Calculated properties

hybrid DFT (HSE06) predicts that AlB₃As₄ in R3m (at 5 GPa) has a calculated smallest direct gap of 1.773 eV.

AM05 gives trilithium vanadate in I-42m a lowest optical phonon at the zone centre (negative if imaginary) of 233.5 cm⁻¹.

BEEF-vdW gives Hf₃TaPd₂Si₄ in Cm a volume of 16 Å³/atom.

OFR2 gives MoNiCu in I4mm a formation energy of 0.1 eV/atom.

DFT-PBEsol predicts that BaIr2Sb2 in I4/mmm has a volume of 24 Å³/atom.

MACE-MPA-0 (machine-learned potential) gives YCuGa₅ in P4/mmm a volume of 18 Å³/atom.

DFT-PBEsol gives Sr₂AlO₃H in I4mm (-3% biaxial strain in the (110) plane) a static dielectric constant of 11.

LDA (VWN) predicts that MnIr₂ in Cmmm (+2.4% uniaxial strain along [010]) has a density of states within about 0.2 eV of the Fermi level of 1.026 states/eV per atom, a spin polarisation near the Fermi level of 37.65 % and a largest spin moment on one atom of 2.577 μB.

DFT-PBEsol predicts that ScSi₂TaO₈ in I-4m2 has a bulk modulus of 231 GPa.

DFT-PBEsol predicts that WFeIrRh in I-4m2 has a volume of 14 Å³/atom.

HSE06+D3(BJ) predicts that VB₂F₈ in C2/m (remark: without LO-TO splitting) has a highest zone-center phonon frequency of 1263 cm-1.

optB88-vdW predicts that TiGeSi2O8 in Immm has a volume of 9 Å³/atom.

DFT (r2SCAN) gives In3AlSb3As in Cm a formation energy of -0.3 eV/atom.

DFT (r2SCAN) predicts that TaInF6 in Fm-3m has a volume of 26 Å³/atom.

r²SCAN+D3(BJ) gives WSSe in R3m (at 4 GPa) a change in volume of -6.376 %.

DFT-PBEsol gives Ca₂LaBiO₆ in C2/m a hole mass (harmonic mean over directions) of 1.513 m_e, a shear modulus (Hill average) of 48.08 GPa, a Young's modulus (Hill average) of 127.3 GPa, a Poisson's ratio (Hill average) of 0.324 and a longitudinal speed of sound in a polycrystal of 5.643 km/s.

MS-B86bl predicts that HfZrMoNi in P4mm has a formation energy of -0.2 eV/atom.

AM05 predicts that Pt₃Pd in I4/mmm has a volume of 15 Å³/atom.

PET-OMat-S (machine-learned potential) gives TiVInC in P6₃mc a formation energy of -0.5 eV/atom.

DFT (r2SCAN) predicts that AlBP2 in P-4m2 (-1% biaxial strain in the (001) plane) has a lattice constant a of 3.452 Å, a lattice constant c of 5.240 Å, a density of 2.652 g/cm³, a mean distance to the nearest neighbour of 2.108 Å, a shortest distance from B to its first shell of neighbours of 2.043 Å and a longest distance from B to its first shell of neighbours of 2.043 Å.

DFT (r2SCAN) predicts that In3GaP2Sb2 in Cm has a mean distance from P to its 4 nearest neighbours of 2.581 Å.

DFT-PBEsol predicts that Zr₂HfGeO₈ in I-4 has a shear modulus (Hill average) of 61.36 GPa, a Young's modulus (Hill average) of 168.3 GPa, a highest zone-centre vibration of the computed cell of 737.8 cm⁻¹, an energy of mixing from ZrGeO4 and ZrHfO4 in the I41/a structure of -11.02 meV/atom and a Poisson's ratio (Hill average) of 0.372.

PBEsol on HSE06 bands + SOC gives BeH2 in I-42d (-2.4% uniaxial strain along [100]) an electron mobility at 300 K (mean over directions) of 204.5 cm²/(V s), an electron mobility at 300 K (along the stress) of 182.4 cm²/(V s), an electron mobility at 300 K (across the stress, on average) of 215.6 cm²/(V s), a hole mobility at 300 K (mean over directions) of 64.31 cm²/(V s), a hole mobility at 300 K (along the stress) of 59.01 cm²/(V s) and a hole mobility at 300 K (across the stress, on average) of 66.96 cm²/(V s).

DFT (r2SCAN) gives Ti2VSi2 in P4/mbm a resistivity from phonons at 300 K (in the basal plane) of 21.02 μΩ cm, a resistivity from phonons at 300 K (along c) of 23.64 μΩ cm, an electron-phonon coupling constant λ of 0.187 and an electrons' mean free path at 300 K of 9.109 nm.

PET-MAD-S 1.6 (machine-learned potential) predicts that Ca₂Zn₂In in Immm has a lowest optical phonon at the zone centre (negative if imaginary) of 82.10 cm⁻¹.

r²SCAN+SOC predicts that Y₂B₃C in Imm2 has a calculated band gap of 0.0 eV.

hybrid DFT (HSE06) gives In₃AlP₃As in R3m (on the lattice of In3AlP3Sb) a calculated smallest direct gap of 1.298 eV.

optPBE-vdW gives Pt₄Ta₃Nb in I4/mmm a density of states within about 0.2 eV of the Fermi level of 0.616 states/eV per atom.

DFT-PBEsol predicts that Ga₂In₃As₃Sb₂ in Imm2 has a formation energy of -0.1 eV/atom.

hybrid DFT (HSE06) predicts that Ca₂La₂CuAgP₄ in Cm has a calculated band gap of 0.8 eV.

hybrid DFT (HSE06) gives ScHf₅ in P-62m a calculated band gap of 0.0 eV.

rev-vdW-DF2 gives VAu₂ in Cmcm a net magnetic moment of 0.0 μB/atom.